When the reaction toluidine → C7H8N* + H* (by N-H scission; toluidine = p-toluidine) on bare Ru(0001) (1.01 nm² cell) is calculated with rev-vdW-DF2//r2SCAN+rVV10 (remark: not checked against measurements), the reaction energy (from the separated reactants to the adsorbed products, with the surface annealed) is -3.12 eV. When B on C's site next to interstitial F in 4H-SiC (space group P63mc) (in its lowest form at each charge) is calculated with HSE06 (remark: not checked against measurements), the relaxation volume (charge 0) is 14.3 Å³, the slope of the formation energy with tensile biaxial strain in the (001) plane (charge 0) is -199 meV/%, the slope of the formation energy with tensile strain under uniaxial stress along [100] (charge 0, minimum over orientations) is -86 meV/% and the slope of the formation energy with tensile strain under uniaxial stress along [100] (charge 0, maximum over orientations) is -75 meV/%. When interstitial H in amorphous InGaZnO4 of low density (5.24 g/cm³) (mean over O sites bonded to 4 In) is calculated with r²SCAN (remark: a learned potential made the glass; not checked against measurements), the energy relative to the average O site (charge +1) is 0.19 eV. When a C atom (bonded to 3 H and C; one of 3 alike) of intact adsorbed AlEt3 on amorphous SiO2 surface at a coverage of 4.1 OH per nm² (surface concentration Γ = 0.69 nm⁻²) is calculated with HSE06 ΔSCF on r2SCAN+rVV10 geometries (remark: not checked against measurements; one small patch, and a learned potential made the glass; the surface is metastable, as it has a lower form; at best metastable, as a reacted form is lower), the core-level C 1s binding-energy shift (relative to C bonded to 3 H and C in gaseous AlEt3) is -0.72 eV. When adsorbed CH3CH2C(O)CHCHCCH on Mo(110) is calculated with detailed balance with unit sticking on optB88-vdW//rev-vdW-DF2 (remark: the same calculation in rev-vdW-DF2 missed its lab check on binding energies), the log10 of the desorption rate constant in s⁻¹ (200 °C) is -43.0, the log10 of the desorption rate constant in s⁻¹ (300 °C) is -31.9 and the log10 of the desorption rate constant in s⁻¹ (400 °C) is -24.1. We ran r2SCAN+rVV10 on Si(111):Cl with one Cl on every top-layer Si atom, plus 1.7 adsorbed Cl per nm² (1.15 nm² surface cell) (remark: a rebuilt layer, which a real surface needn't reach) and found that its mean Bader charge before the modification (surface Si bonded to 1 Cl of the added atoms) is -0.01 e, its mean length of the intact back bonds to Si before the modification (surface Si bonded to 1 Cl of the added atoms) is 2.354 Å and its mean length of the intact back bonds to Si after the modification (surface Si bonded to 1 Cl of the added atoms) is 2.321 Å. When the reaction N-H* + AlH3(NMe3) → N-AlH2(NMe3)* + H2 (AlH3(NMe3) = trihydrido(trimethylamine)aluminium) on amorphous Si3N4 film surface with NH2 and NH site densities of 4.3 and 4.3 nm⁻², respectively (1.16 nm² surface unit cell, gas-phase pressure of 10 Pa) is calculated with transition-state theory on optB88-vdW//r2SCAN+rVV10 (remark: r2SCAN+rVV10 missed its lab check on sticking probabilities; its edge-sharing tetrahedra may be unusually reactive; one patch of a glass that a learned potential made; the slab has a lower form; with estimated vibrations), the log10 of the net rate per site in s⁻¹, ignoring competing reactions (150 °C) is -2.1, the log10 of the net rate per site in s⁻¹, ignoring competing reactions (250 °C) is -1.6, the log10 of the net rate per site in s⁻¹, ignoring competing reactions (350 °C) is -1.3 and the log10 of the net rate per site in s⁻¹, ignoring competing reactions (450 °C) is -1.0. When the mean line of the regular C atoms inside the electrode in a stack of HfO2 (amorphous) contacted on both sides by Ti3AlC(001) is calculated with PBEsol ΔSCF on r2SCAN geometries (remark: one small model of the interface), the core-level C 1s binding energy (from the Fermi level, calibrated to one measured line) is 282.45 eV. We ran one-shot HSE06 on r2SCAN+rVV10 orbitals and geometries on a free-standing (010) film of 6 cation layers cut from monoclinic (P21/c) HfO2 (with 2 HF taken up on each face per 26 Å² cell) (remark: this method missed its lab check; sensitive to the arrangement of H; the k-mesh can miss a band edge) and found that its ionisation energy (from the bulk band edge, mean of both faces) is 8.29 eV. We ran transition-state theory on HSE06-D3(BJ)//r2SCAN+rVV10 on the reaction SiCl2(g) + H* → SiHCl2* (insertion in a surface bond) at a surface Si atom on strained Si0.5Ge0.5(001)-(2×1):H, lattice-matched in plane to Si (strain −2.0%) (2.36 nm² surface cell) (remark: not checked against measurements; one random arrangement of the alloy) and found that its log10 of the rate constant of crossing the barrier in s⁻¹ (from the adsorbed state, 800 °C) is 8.6 and its log10 of the rate constant of crossing the barrier in s⁻¹ (from the adsorbed state, 1000 °C) is 9.2. When the gas-phase dissociation HfCp(OMe)2 → HfCp(OMe) + OCH3 is calculated with r2SCAN-D4//ωB97X-D3(BJ) (remark: not checked against measurements), the bond dissociation energy at 0 K is 5.03 eV. We ran HSE06 at r2SCAN's lattice on Si on Al's site next to a vacancy of Al in alpha-Al2O3 (space group R-3c) (charge -2, C3 symmetry, atom: the defect's Si, with 6 O as neighbours) and found that its single-atom (Einstein) wavenumber (stiffest axis, with all other atoms held) is 533 cm-1. When the reaction H* + H* → H2(g) (recombinative desorption; both atoms leave one Ge atom) with both atoms from the first of two neighbouring top atoms that aren't dimerised (GeH-H and GeH-H) on Ge(001)-2x1:H (2.56 nm² surface cell) is calculated with r2SCAN+rVV10, the H-H distance at the transition state (a bond that the reaction forms) is 1.24 Å, the Ge-H distance at the transition state (a bond that the reaction breaks, shorter of two) is 1.60 Å, the Ge-H distance at the transition state (a bond that the reaction breaks, longer of two) is 1.71 Å and the lower bound on the transition state's imaginary frequency is 1136 cm-1. When an In atom (bonded to 5 O; 3.97 Å from the defect) at an O vacancy holding one H (charge +1; as H on metal; the missing O was bonded to 3 In; nearest metals In at 2.1 Å, In at 2.3 Å, In at 3.1 Å, In at 3.7 Å and In at 3.9 Å) in amorphous In2O3 is calculated with r²SCAN (remark: such values missed their lab check, which had only other elements; a learned potential made the glass; includes a lasting rearrangement of the glass), the quadrupole coupling C_Q of ¹¹⁵In is 286 MHz and the field-gradient asymmetry η is 0.87. When the gas-phase ion-pair formation e⁻ + Mo(O)EtCl → MoEtCl⁺ + O⁻ + e⁻ is calculated with CCSD(T)//ωB97X-D3(BJ) (remark: not checked against measurements; some of this molecule's thresholds have a large triples correction; a ground state's spin is unsure), the thermochemical threshold energy at 0 K is 12.85 eV. We ran r2SCAN+rVV10 on a Pca2_1 ZrO2 (110) slab in vacuum (5 cation layers) (polar axis along c, clean surfaces) (remark: this method missed its lab check) and found that its change from the bulk in the spacing between cation layers 1 and 2 (counted from the face with the higher vacuum level) is -9.3 %, its change from the bulk in the spacing between cation layers 2 and 3 (counted from the face with the higher vacuum level) is 1.9 %, its change from the bulk in the spacing between cation layers 3 and 4 (counted from the face with the higher vacuum level) is 5.3 % and its change from the bulk in the spacing between cation layers 4 and 5 (counted from the face with the higher vacuum level) is -15.1 %. When SiHCl adsorbed on the Co/Si-terminated CoSi2(110) surface is calculated with rev-vdW-DF2, the net Bader charge on the adsorbate is 0.07 e, the work function change on adsorption (one adsorbate per 1.21 nm²) is 0.14 eV and the highest harmonic wavenumber of the adsorbate is 2143 cm-1. When Cl on O's site in Pb2ZrTiO6 (space group R3m) (on the 9b site with 1 Ti + 1 Zr neighbours at a mean 2.05 Å, with the pure elements as reservoirs) is calculated with r2SCAN with HSE06 band edges (remark: not converged with the cell's size; not checked against measurements), the formation energy with Fermi level in mid gap is 2.10 eV and the most stable charge with Fermi level in mid gap is 1 e. We ran DD-PBE0 on HSE06 geometries on the N interstitial (N_i) in wurtzite ZnO (space group P6_3mc) (charge +2, spin 1/2, about Cs symmetry, nucleus: O with 4 Zn at 1.93 to 1.98 Å, 4.17 Å from the atom with the most spin, mean of 2 alike) (remark: this charge is never the stable one; the sign means little, as η is near 1) and found that its quadrupole coupling eQVzz/h of ¹⁷O is -0.38 MHz. When the gas-phase reaction GaF2Cl → GaF2 + Cl is calculated with ωB97M(2)//PBE0-D3(BJ) (remark: not checked against measurements), the bond dissociation enthalpy at 298 K is 399.8 kJ/mol. When an O vacancy binding two H atoms in amorphous In-Ga-O (In:Ga = 1:5) is calculated with HISS (remark: a learned potential made the glass; not checked against measurements), the standard deviation over sites of the reaction energy per H of filling the vacancy from H2 gas (charge 0 when empty and 0 when filled, Fermi level at the conduction band minimum) is 0.13 eV and the standard deviation over sites of the reaction energy per H of filling the vacancy from H2 gas (charge +2 when empty and 0 when filled, Fermi level at the conduction band minimum) is 0.39 eV. We ran PBEsol on zinc grain-boundary diffusion along the CSL Σ5 (310)[001] symmetric tilt boundary in face-centred cubic copper (remark: the same calculation in r2SCAN missed its lab check) and found that its activation energy including any defect formation (along [001]) is 0.81 eV. When the reaction ZrCl4* + Si* → ZrCl3* + SiCl* on Si-terminated ZrSi2(021) (axes c < a < b) is calculated with r2SCAN+rVV10//rev-vdW-DF2 (remark: this method puts whole depositions too far uphill), the reaction energy (each species adsorbed separately) is -0.37 eV. When an In atom (neighbours O at 2.05, 2.09, 2.13, 2.17 and 2.21 Å; nearest metal Zn at 3.03 Å; 4.07 Å from the defect) at an O vacancy (charge +1; the missing O was bonded to 3 In and 1 Zn; nearest metals Zn at 1.9 Å, In at 2.1 Å, In at 2.4 Å, In at 2.7 Å and Zn at 3.6 Å) in amorphous indium gallium zinc oxide with an atomic ratio of In:Ga:Zn = 1:1:2 is calculated with r²SCAN (remark: not checked against measurements; a learned potential made the glass; it may ionize in a larger cell; this method's Ga and In couplings were 30 to 70% too small in two measured radicals; the isotropic part lacks core polarization; this form is never the stable one in HSE06), the isotropic ¹¹⁵In hyperfine coupling is 260 MHz, the principal ¹¹⁵In hyperfine value (smallest in size) is 256 MHz, the principal ¹¹⁵In hyperfine value (middle in size) is 257 MHz and the principal ¹¹⁵In hyperfine value (largest in size) is 267 MHz. When the reaction N-H* + SiH4 → N-SiH3* + H2 on a-Si2N2O (NH2: 1.7 nm⁻², OH: 3.4 nm⁻², NH: 3.4 nm⁻²) (1.18 nm² supercell) is calculated with ωB97M-V//r2SCAN+rVV10 with a CCSD(T) cluster correction (remark: r2SCAN+rVV10 missed its lab check on barriers; its edge-sharing tetrahedra may be unusually reactive; one patch of a glass that a learned potential made; the slab has a lower form), the transition-state energy (relative to the separated reactants) is 1.40 eV. When the gas-phase dissociative ionization e⁻ + GeMe3(CH2Ph) → GeMe2(CH2Ph)⁺ + CH3 + 2 e⁻ is calculated with PBE0-D3(BJ)//ωB97X-D3(BJ) (remark: not checked against measurements), the thermochemical threshold energy at 0 K is 9.28 eV. We ran HSE06 ΔSCF on an O atom (bonded to 1 Al at 1.74 Å, 1 Zn at 2.04 Å and 1 In at 2.12 Å; 2.7 Å from the defect's centre; 0.7 Å into the amorphous In3GaZn2O8 from the interface) at an O vacancy (charge +2; 2.8 Å into the amorphous In3GaZn2O8 from the interface) in a stack of amorphous Al2O3 on amorphous In3GaZn2O8 (remark: atoms' shifts narrowly missed their lab check; one small model of the interface; includes a wider rearrangement of the stack; atoms move off their sites) and found that its core-level O 1s binding-energy shift (relative to the mean line inside the amorphous In3GaZn2O8 without the defect) is 0.22 eV. We ran ωB97M-V//ωB97X-D3(BJ) on the gas-phase dissociation AlH(OSiMe3)⁺ (rearranged) → Al(OSiMe3) + H⁺ (remark: not checked against measurements) and found that its dissociation energy at 0 K is 8.42 eV. When the gas-phase dissociative electron attachment e⁻ + TeMe2 → TeMe⁻ + CH3 is calculated with r2SCAN-D4//ωB97X-D3(BJ) (remark: not checked against measurements), the thermochemical threshold energy at 0 K is 0.41 eV. When the aqueous cleavage of the Si-C bond of Si(OH)3-CH2NH2 (a cluster model of a low-k film, as made or after a plasma) by water (+3 explicit H2O, pure H2O, associative) is calculated with PBE0-D3(BJ)/SMD//B3LYP-D4 (remark: this method missed its lab check; the change with temperature is unreliable), the log10 of the Eyring rate per bond in s⁻¹ (80 °C, in pure water) is -3.5 and the log10 of the Eyring rate per bond in s⁻¹ (160 °C, in pure water) is -2.1.